DFT results

rev-vdW-DF2 run on a vacancy of P in free-standing monolayer phosphorene (remark: not checked against measurements) finished: formation energy when neutral (from black P) = 1.56 eV, formation energy when neutral (with P from the monolayer itself) = 1.66 eV
PBEsol on HSE06 geometries run on a-Al2O3 on a-In3GaZn2O8, model's 16 In atoms bonded to five O in the amorphous In3GaZn2O8 in a stack (remark: atoms' shifts narrowly missed their lab check; one small model of the interface) finished: average In 3d binding-energy shift in the initial-state approximation, referenced to the mean of the indium atoms inside the amorphous In3GaZn2O8 = 0.10 eV, min. initial-state In 3d CLS (vs. a-In3GaZn2O8 interior average) = -0.32 eV, maximum In 3d binding-energy shift in the initial-state approximation, referenced to the mean in the amorphous In3GaZn2O8 interior = 0.48 eV
a mean-field microkinetic model on RPBE//rev-vdW-DF2 (worse than guessing on published processes) run on thermal atomic layer deposition of Mo on Mo(110) using MoCl5, O2 and H2, pulsed in that order, doses: 10 Pa for 2 s then 100 Pa for 10 s then 100 Pa for 10 s, with 5 s purges (remark: this model missed its lab check; saturation is unsure, as dense layers rebuild the surface; no growth of Mo; that may be false, as this functional puts deposition too far uphill) finished: net Mo growth per cycle at 400 °C = 0.00 atoms/nm²
HSE06 on r2SCAN geometries run on a-Ga-Zn-O (cation ratio Ga:Zn = 5:1), Ga atom (bonded to 5 O; 3.78 Å from the defect) at an O vacancy (charge 0; the missing O was bonded to 3 Ga; nearest metals Ga at 1.6 Å, Ga at 1.6 Å, Ga at 2.3 Å, Ga at 3.3 Å and Ga at 3.7 Å) (remark: such values missed their lab check; a learned potential made the glass) finished: ⁷¹Ga quadrupolar coupling constant C_Q = -14.6 MHz
optB88-vdW//rev-vdW-DF2 run on RhCp(CO)2 adsorbed on Rh(111) precovered with 5.7 CO per nm², supercell area of 1.57 nm² (remark: the same calculation in rev-vdW-DF2 missed its lab check on clean surfaces) finished: energy of adsorption (negative = exothermic) = -3.47 eV
RPBE run on substitutional S on Si sites at the Σ11 (113)[1-10] symmetric tilt grain boundary of fluorite-type NiSi2, one solute per 0.72 nm² of boundary area (remark: not checked against measurements) finished: change in ideal work of separation per segregant atom, Rice-Wang thermodynamic model, segregant remaining at its as-fractured site (negative if embrittling) = -0.35 eV
rev-vdW-DF2 run on reaction Al(CH3CH(CH2)CH3)2Cl* → Al(CH3CH(CH2)CH3)Cl* + CH3CH(CH2)CH3* on Al-terminated θ-CuAl2(001) (remark: this method missed its lab check) finished: reaction barrier measured from the adsorbed reactant = 0.52 eV, TS energy vs. gas-phase reactant = -1.11 eV
HSE06 (relaxed in HSE06) + transition-state theory with r2SCAN prefactors run on H_i in a-In-Ga-O (In:Ga = 1:1), 180-atom model no. 8 (remark: a learned potential made the glass; the activation energy is too high, to judge by measurements) finished: log₁₀ D_q (cm² s⁻¹), q = +1, at 100 °C = -21.3, log₁₀ D_q (cm² s⁻¹), q = +1, at 200 °C = -16.9, log₁₀ D_q (cm² s⁻¹), q = +1, at 300 °C = -14.1, log₁₀ D_q (cm² s⁻¹), q = +1, at 400 °C = -12.1
LAK on r2SCAN geometries run on InGaZnO4 in a low-density amorphous state at 4.75 g/cm³, Zn atom (with a share of the trapped electrons; neighbours O at 1.91, 2.00 and 2.12 Å; nearest metal In at 2.63 Å; 4.03 Å from the defect) at interstitial H (charge -1; as a hydroxyl; nearest metals Zn at 2.4 Å, In at 2.7 Å, Ga at 3.0 Å, Zn at 3.4 Å and Zn at 4.0 Å) (remark: such values missed their lab check; a learned potential made the glass; metals trap two of the electrons, and in HSE06 such forms are almost never as stable as charge +1; includes a lasting rearrangement of the glass) finished: ⁶⁷Zn quadrupolar coupling constant C_Q = -19.1 MHz, electric-field-gradient (EFG) asymmetry η = 0.79
RPBE//r2SCAN+rVV10 run on initially clean rutile SnO2(110) with 7.0 adsorbed HCl molecules per nm², reaction HCl(g) → HCl(surface, split or whole), 1.29 nm² supercell (remark: not checked against measurements; a rebuilt layer, which a real surface needn't reach; sensitive to the slab's thickness) finished: mean ΔE_rxn from zero up to this coverage = -0.81 eV, avg. reaction energy, initial coverage 4.7 nm⁻², final coverage as stated = -0.08 eV
PBE0-D3(BJ) run on gas-phase reaction SiCl3(NiPr2) → SiCl3 + NiPr2 finished: R(Si-N_LG) in the reactant, LG = leaving group = 1.680 angstrom, total Wiberg-Mayer bond order to the leaving ligand = 0.91, relaxed force constant of the bond that breaks = 492 N/m, Q_Bader(L), L = leaving ligand, reactant geometry = -0.72 e, bond snapping energy (electronic, unrelaxed fragments) = 417 kJ mol⁻¹
TASK on r2SCAN geometries run on tin-doped InP (F-43m) with a dopant concentration of 3.1×10²⁰ atoms/cm³ (1.56% of the indium replaced), periodically repeated neutral impurity, at the pure host's r2SCAN+rVV10 lattice constants, SOC not included (remark: not checked against measurements; its carriers are neither clearly free nor bound) finished: doping-induced valence band edge shift (aligned at the host cores) = -0.016 eV, unfolded spectral weight of the valence band maximum = 100 %, VBM weight on Sn = 0.2 %, exchange splitting of the valence band maximum (minority minus majority spin) = 0.002 eV
RPBE//rev-vdW-DF2 run on Ni(iPr-amd)2 adsorbed on Al/Ni-terminated NiAl(110) precovered with 12.2 Al per nm², 1.64 nm² cell, iPr-amd: N,N'-diisopropylacetamidinate (remark: the same calculation in rev-vdW-DF2 missed its lab check on clean surfaces) finished: energy of adsorption (negative = exothermic) = 0.53 eV
scalar-relativistic r2SCAN run on pair of neutral B and Cd atoms in vacuum, most stable electronic state found, E = 0 for the dissociated atoms (remark: not checked against measurements) finished: interaction energy at a separation of 0.4 Å = 947.8 eV, interaction energy at a separation of 0.45 Å = 696.5 eV, interaction energy at a separation of 0.5 Å = 525.9 eV, interaction energy at a separation of 0.6 Å = 307.5 eV, interaction energy at a separation of 0.7 Å = 178.6 eV, interaction energy at a separation of 0.8 Å = 106.1 eV
RPBE run on columbium, migration of the Zn_{Nb}–V_{Nb} pair, path: the lowest for long-range travel (remark: an unconfirmed saddle) finished: migration barrier E_m = 0.59 eV
scalar-relativistic ωB97M-V run on pair of neutral Na and Kr atoms in vacuum, most stable electronic state found, E = 0 for the dissociated atoms (remark: not checked against measurements) finished: interaction energy at a separation of 0.2 Å = 7615.6 eV, interaction energy at a separation of 0.25 Å = 4795.5 eV, interaction energy at a separation of 0.3 Å = 3145.3 eV, interaction energy at a separation of 0.35 Å = 2140.4 eV, interaction energy at a separation of 0.4 Å = 1511.3 eV, interaction energy at a separation of 0.45 Å = 1105.1 eV
HSE06 (relaxed in HSE06) run on hydrogen interstitial (H_i) in a-In-Ga-Zn-O with In:Ga:Zn = 5:1:6, 162-atom model no. 7, E_F = E_CBM, chemical potential from ½H2 (remark: a learned potential made the glass; the activation energy is too high, to judge by measurements) finished: E_form,min + E_mig (long-range), charge +1 = -0.06 eV
LAK ΔSCF on r2SCAN geometries run on amorphous In-Ga-Zn oxide (In:Ga:Zn = 1:2:1), In atom (neighbours O at 2.06, 2.10, 2.11, 2.25 and 2.25 Å; nearest metal Zn at 3.14 Å), defect-free, quenched sample 3 (remark: not checked against measurements; a learned potential made the glass) finished: ΔE_B(In 3d) with respect to the pristine-film In average = 0.01 eV
PBEsol run on (2×1) reconstruction of clean Si(001), band of the scissor of SiH2 bonded to two Si (mixed with the scissor of SiH2 bonded to Si; one mode per cell) at the reacting site after the step Si2H6(g) → Si2H5* + H* (at the two atoms of one dimer (bare Si and bare Si)), 2.4 nm² surface cell (remark: not checked against measurements; the product may have lower forms) finished: integrated IR absorption intensity per cell, polarised along the surface normal = 40 km/mol
PBEsol run on Al-doped polar orthorhombic HfO2 (Pca2₁) with Al on 6.25% of cation sites and charge-compensating vacancies on 1.56% of O sites, (111)-oriented film, ε = -2% (biaxial), one Hf30Al2O63 special quasirandom structure, monodomain, x1 along the long cell axis, x3 along P referenced to fluorite (remark: not checked against measurements; the polar phase is strongly distorted) finished: piezoelectric constant e33 = -1.05 C/m2, piezoelectric constant e31 = -0.38 C/m2, piezoelectric constant e32 = -1.45 C/m2, piezoelectric constant e15 = -0.05 C/m2, piezoelectric constant e24 = 2.02 C/m2
vdW-DF2 run on MoO2Cl2 adsorbed on Co(0001), with a full layer of H in fcc hollows, coverage 1.19 per nm², intact (remark: not checked against measurements) finished: adsorption energy, defined as E(adsorbate/surface) − E(surface) − E(free adsorbate) = -0.39 eV
PBEsol + Landauer transport run on interstitial N solute at the asymmetric 52.2° Σ75 (3 -4 0)/(2 -11 10) boundary in fcc Cu, ML-potential energy ranking 30 of 90 (1 = lowest energy), solute loading 1.04 atoms per nm² (remark: the same calculation in r2SCAN missed its lab check on pure metals' clean boundaries) finished: segregation-induced change in GB specific resistance = 0.12 fΩ m², ASR (area-specific resistance) = 0.315 fΩ m², average probability of electron reflection = 26.9 %, area-normalized Landauer conductance = 0.8542 ×10¹⁵ S/m²
r2SCAN run on a-In-Zn-O (cation ratio In:Zn = 1:5), O atom (bonded to 5 Zn; to 4 Zn without the defect; 2.85 Å from the defect) at interstitial H (charge -1; as a hydroxyl; nearest metals Zn at 2.4 Å, Zn at 2.4 Å, Zn at 2.6 Å, Zn at 2.8 Å and Zn at 2.9 Å) (remark: such values missed their lab check; a learned potential made the glass; it may ionize in a larger cell; metals trap two of the electrons, and in HSE06 such forms are almost never as stable as charge +1; includes a lasting rearrangement of the glass; the sign means little, as η is near 1) finished: ¹⁷O C_Q = -2.50 MHz, electric-field-gradient (EFG) asymmetry η = 0.96
ωB97M(2)//PBE0-D3(BJ) run on gas-phase reaction Zn(NMe2)2 + H2O → Zn(NMe2)(OH) + HNMe2 (remark: not checked against measurements; the reactants first form a complex; the barrier from the reactants' complex may be much higher) finished: one-step enthalpic barrier at 298 K, measured from the isolated reactants = -24.5 kJ mol⁻¹